Q: What does r2SCAN+rVV10 give for a Hf atom (in C7H11HfN; bonded to N and 5 C, and to 3 O of the surface) of the adsorbed product of the step O-H* + O-Hf(C5H5)(NMe2)2* → (O)2Hf(C5H5)(NMe2)* + HNMe2 (earlier: HfCp(NMe2)3 binds at O-H and loses NMe2 as HNMe2) on hydroxylated (001) face of monoclinic-phase HfO2 bearing 7.6 bridging OH groups per square nanometer (θ = 0.95 nm⁻²) (remark: the product may have lower forms)?
A: The hafnium–nitrogen bond length is 2.24 Å, the d_min(Hf–C) is 2.52 Å, the largest bonded Hf–C distance is 2.60 Å, the shortest Hf–O bond length to the surface is 2.00 Å, the d_max(Hf–O) to the surface is 2.06 Å and the Δz above the uppermost heavy atom of the adsorbate-free surface is 1.0 Å.